Calculated properties

monoclinic La$_{15}$MoO$_{16}$Se$_3$S$_8$Cl (Pm) by r2SCAN => density 5.44 g/cc, energy relative to the most stable decomposition products 104 meV per atom, cohesive energy (E$_{coh}$) 6.25 eV per atom
monoclinic TlSr$_2$RuO$_6$ (P2$_1$/c) by r2SCAN => density 7.03 g/cc, energy relative to the most stable decomposition products 6 meV per atom, cohesive energy (E$_{coh}$) 4.83 eV per atom
CoAl2O4 (Fd-3m) by r2SCAN+U => density 4.41 g/cc; vs experimental value: density 4.37 g/cm³ (293 K)
tetragonal YNiSi (I4$_1$md) by r2SCAN => density 5.39 g/cc, energy relative to the most stable decomposition products -23 meV per atom, cohesive energy (E$_{coh}$) 5.32 eV per atom, DOS(E$_F$) 0.62 per eV per atom
MgPd2Ga (P4/mmm) by r2SCAN => density 8.43 g/cc, energy relative to the most stable decomposition products 27 meV per atom, cohesive energy (E$_{coh}$) 3.87 eV per atom, DOS(E$_F$) 0.36 per eV per atom
tetragonal BaLaZr$_3$Os$_2$SnS (P4/nmm) by r2SCAN => density 7.92 g/cc, energy relative to the most stable decomposition products 17 meV per atom, cohesive energy (E$_{coh}$) 6.09 eV per atom, DOS(E$_F$) 0.36 per eV per atom
Ni2GaSi3 (R-3m) by r2SCAN => density 5.65 g/cc, energy relative to the most stable decomposition products -16 meV per atom, cohesive energy (E$_{coh}$) 4.73 eV per atom, DOS(E$_F$) 0.17 per eV per atom
In4Se3 (Pnnm) by r2SCAN+rVV10 => density 5.95 g/cc, energy relative to the most stable decomposition products 8 meV per atom, cohesive energy (E$_{coh}$) 3.21 eV per atom
tetragonal Zn$_3$TeI$_4$ (I-4m2) by r2SCAN+rVV10 => density 5.05 g/cc, energy relative to the most stable decomposition products 7 meV per atom, cohesive energy (E$_{coh}$) 2.30 eV per atom
trigonal Y$_2$Al$_{25}$N$_{27}$ (P3m1) by r2SCAN => density 3.51 g/cc, energy relative to the most stable decomposition products 66 meV per atom, cohesive energy (E$_{coh}$) 5.80 eV per atom
orthorhombic ReRh (Pnma), no spin by r2SCAN => density 17.09 g/cc, cohesive energy (E$_{coh}$) 6.59 eV per atom, DOS(E$_F$) 0.596 per eV per atom
rhombohedral PaOF$_3$ (R-3c) by r2SCAN+rVV10 => density 8.15 g/cc, energy relative to the most stable decomposition products 15 meV per atom, cohesive energy (E$_{coh}$) 6.49 eV per atom
orthorhombic NiRhGe$_2$ (Pmn2$_1$) by r2SCAN => density 8.88 g/cc, energy relative to the most stable decomposition products -2 meV per atom, cohesive energy (E$_{coh}$) 4.87 eV per atom, DOS(E$_F$) 0.30 per eV per atom
half-Heusler ZrPtSn by r2SCAN => density 10.37 g/cc, energy relative to the most stable decomposition products -267 meV per atom, cohesive energy (E$_{coh}$) 6.03 eV per atom
tetragonal KMnSe$_2$ (I-42d) by r2SCAN => density 3.74 g/cc, cohesive energy (E$_{coh}$) 3.29 eV per atom, DOS(E$_F$) 0.374 per eV per atom
RbLiO (Cmce) by r2SCAN+rVV10 => density 3.77 g/cc, energy relative to the most stable decomposition products -5 meV per atom, cohesive energy (E$_{coh}$) 3.34 eV per atom
tetragonal CdZnTe$_2$ (I-42d) by r2SCAN+rVV10 => density 5.77 g/cc, energy relative to the most stable decomposition products 4 meV per atom, cohesive energy (E$_{coh}$) 2.53 eV per atom
tetragonal Mn$_5$Pt$_5$Sb$_4$ (I-4) by r2SCAN => density 9.69 g/cc, energy relative to the most stable decomposition products 208 meV per atom, cohesive energy (E$_{coh}$) 4.33 eV per atom, DOS(E$_F$) 0.41 per eV per atom
cubic K$_2$PaSbO$_6$ (Fm-3m) by r2SCAN => density 6.07 g/cc, energy relative to the most stable decomposition products -30 meV per atom, cohesive energy (E$_{coh}$) 5.37 eV per atom
rhombohedral Nd$_3$Cu$_3$Sb$_4$ (R-3m) by r2SCAN+rVV10 => density 7.56 g/cc, energy relative to the most stable decomposition products 85 meV per atom, DOS(E$_F$) 0.11 per eV per atom
Al<sub>7</sub>Ag<sub>15</sub>GdLiB<sub>8</sub>O<sub>32</sub> (P1, triclinic) by r2SCAN => density 6.13 g/cc, energy relative to the most stable decomposition products 109 meV per atom, cohesive energy (E$_{coh}$) 5.25 eV per atom
trigonal Ca$_{11}$Sb$_{12}$O$_{41}$ (P3m1) by HSE06 => density 5.13 g/cc, energy relative to the most stable decomposition products 76 meV per atom
monoclinic K$_{16}$CoMo$_7$O$_{32}$ (Pm) by r2SCAN+U => density 3.09 g/cc, energy relative to the most stable decomposition products 26 meV per atom
β-silver gallium oxide by r2SCAN => density 6.39 g/cc, energy relative to the most stable decomposition products 89 meV per atom, cohesive energy (E$_{coh}$) 4.18 eV per atom